DFT results

reaction Mo(N(CH3)2)2(NH)* → Mo(N(CH3)2)2* + NH* on Mo/N-terminated β-Mo2N(001); optB88-vdW//rev-vdW-DF2 (remark: this method puts whole depositions too far uphill); reaction energy for separately adsorbed reactants and products: -0.24 eV
breakdown of SiFCH3 already adsorbed on tungsten (110) into CH3* and SiF*; RPBE//rev-vdW-DF2 (remark: not checked against measurements); reaction energy for separately adsorbed reactants and products: -0.64 eV
monoclinic HfO2(010) between W(110) electrodes with 5.6 more O per nm², O atom (bonded to 2 Hf at 1.99 Å with an angle of 109°; 2.0 Å from the defect's centre; 1.8 Å into the monoclinic HfO2(010) from the electrode's outer plane) at a W vacancy (in the electrode's outer plane) in a stack; PBEsol ΔSCF on r2SCAN geometries (remark: atoms' shifts narrowly missed their lab check; one small model of the interface; the shift's zero is unsure by a few tenths of an eV); O 1s binding energy minus its mean over atoms 3 to 5.5 Å from the metal in monoclinic HfO2(010) without the defect: -0.85 eV; initial-state binding-energy shift ΔE_init of O 1s w.r.t. the site average in pristine m-HfO2(010) at a distance of 3 to 5.5 Å from the metal: -0.50 eV; core-hole screening contribution to the O 1s BE shift, referenced to the average over sites 3–5.5 Å from the metal in defect-free m-HfO2(010): -0.35 eV
non-crystalline In-Ga oxide of metal composition In:Ga = 3:1, In atom (bonded to 5 O at 2.02 to 2.22 Å), defect-free, melt-quenched sample 2; r2SCAN (remark: such values missed their lab check, which had only other elements; a learned potential made the glass; the sign means little, as η is near 1); C_Q(¹¹⁵In): -282 MHz; η (EFG): 0.94
gaseous AsOF3, name: trifluorooxoarsenic; ωB97X-D3(BJ); vibrational zero-point energy: 0.303 eV; lowest normal-mode frequency (harmonic): 245 cm^-1; maximum harmonic vibrational wavenumber: 1085 cm^-1
bond scission in CH2CHC* yielding CHCHC* + H* on hexagonal MoSi2(10-11) terminated by Si atoms; optB88-vdW//rev-vdW-DF2 (remark: the same calculation in rev-vdW-DF2 missed its lab check); barrier height from the adsorbed reactant to the transition state: 0.68 eV
amorphous Al2O3 film surface with an areal OH density of 7.2/nm², tetrakis(ethylmethylamido)hafnium adsorbed, supercell area 2.22 nm², p_gas = 10 Pa; transition-state theory on HSE06-D3(BJ)//r2SCAN+rVV10 (remark: not checked against measurements; includes a surface proton's move; one patch of a glass that a learned potential made; the slab has a lower form); lg θeq for molecular adsorption at 250 °C, with no reactions considered: -3.9
the gas-phase reaction Hf(CH3)2Cp2 + Si(OH)2(OSiH3)2 → Hf(OSi(OH)(OSiH3)2)(CH3)2Cp + CpH, second reactant: a molecular model of a geminal silanol; surface modeled: silica; ωB97X-D3(BJ); ΔSr(T = 298 K, P = 1 bar): 11.8 J/(mol K); zero-point energy difference (products minus reactants): -7.6 kJ mol⁻¹
reaction of Rh(acac)2* with H* to form Rh(acac)* and Hacac* on the Rh(111) surface, Hacac: acetylacetone (enol), acac: acetylacetonate; rev-vdW-DF2 (remark: this method missed its lab check; only an estimate, as no saddle converged); activation energy Ea (reference: reactants adsorbed separately): 1.64 eV
4H-SiC(000-1) with all other surface sites terminated by H, reaction H(g) + F* → HF(g) (abstraction by a radical) at a surface C atom, H on an adjacent C atom, 0.98 nm² surface cell; HSE06-D3(BJ)//r2SCAN+rVV10 (remark: its k-points omit Γ, so the gap may be too wide); calculated band gap of the thin slab before the reaction step (surface states included): 3.76 eV; vacuum-aligned highest occupied eigenvalue of the initial slab: -4.99 eV; pre-reaction slab LUMO (vs. vacuum): -1.22 eV; calculated band gap of the thin slab at the transition state (surface states included): 2.89 eV; calculated thin-slab Eg including surface states after reaction and desorption of any gaseous byproduct: 1.95 eV; vacuum-referenced highest occupied level of the reacted slab once any volatile product has desorbed: -4.64 eV
amorphous HfO2 film surface with an areal OH density of 6.7/nm², reaction O-H* + SiMe3(NHSiMe3) → O-SiMe3* + SiMe3(NH2) (SiMe3(NHSiMe3) = hexamethyldisilazane), surface cell area 1.19 nm²; HSE06-D3(BJ)//r2SCAN+rVV10 (remark: r2SCAN+rVV10 missed its lab check on barriers; a lower path may exist; one patch of a glass that a learned potential made); reaction barrier from the adsorbed state: 1.05 eV; energy of the transition state with respect to the separated reactants: -0.27 eV
amorphous Ga2O3, O atom (neighbours Ga at 1.85 Å (which has 3 O), Ga at 1.91 Å (5 O), Ga at 1.95 Å (5 O); 2.91 Å from the defect) at an O vacancy (charge +1; the missing O was bonded to 3 Ga; nearest metals Ga at 1.7 Å, Ga at 2.0 Å, Ga at 2.3 Å, Ga at 3.1 Å and Ga at 3.6 Å); r2SCAN (remark: a learned potential made the glass; this form is never the stable one in HSE06); s-like net spin within the atom's PAW radius: 0.006 electrons; p-projected spin density integrated over the atomic PAW sphere: 0.056 electrons
elementary step CH2N* + * → HCN* + H* on TaSi2(10-12) with Si termination; harmonic transition-state theory on RPBE//rev-vdW-DF2 (remark: the surface itself rearranges); decadic logarithm of the forward rate coefficient in s⁻¹ at 200 °C: -1.2; decadic logarithm of the forward rate coefficient in s⁻¹ at 300 °C: 1.3; decadic logarithm of the forward rate coefficient in s⁻¹ at 400 °C: 3.1; common logarithm of the rate constant of the back reaction in s⁻¹ per site, at 300 °C and unit coverages: 3.5
adsorbed AlFI2 on Al-terminated Al3Ti(110); r2SCAN+rVV10//rev-vdW-DF2 (remark: the same calculation in rev-vdW-DF2 missed its lab check on binding energies); Gibbs adsorption energy within the harmonic approximation at 200 °C and 10 Pa: -1.17 eV; Gibbs adsorption energy within the harmonic approximation at 300 °C and 10 Pa: -0.90 eV; Gibbs adsorption energy within the harmonic approximation at 400 °C and 10 Pa: -0.63 eV
CH3CH2CH3* on Si-terminated t-WSi2(112); RPBE//rev-vdW-DF2 (remark: the same calculation in rev-vdW-DF2 missed its lab check); adsorption energy E_ads (negative = bound): 0.16 eV; reaction energy of formation from gaseous CH4 and gaseous H2: 1.76 eV
amorphous InGaZnO_x (In/Ga/Zn molar ratio 1/3/6), O atom (bonded to 1 Ga and 3 Zn; 2.99 Å from the defect) at an O vacancy (charge 0; the missing O was bonded to 1 Ga and 3 Zn; nearest metals Ga at 1.6 Å, Zn at 1.6 Å, Zn at 1.9 Å, Zn at 2.5 Å and Zn at 3.3 Å); LAK on r2SCAN geometries (remark: such values missed their lab check; a learned potential made the glass); ¹⁷O quadrupole coupling C_Q (eQV_zz/h): 3.54 MHz